Calculations on GaRu3Sc2 (R-3m) with r2SCAN yield a reflectance (450 nm) of 56 %, a reflectance (550 nm) of 59 %, a reflectance (633 nm) of 63 % and a reflectance (650 nm) of 63 %. Calculations on WTaTlO6 (Ima2) with r2SCAN yield an electron mass (along a) of 1.7 m_e, an electron mass (along c) of 2.2 m_e and an electron mass (along b) of 3.2 m_e.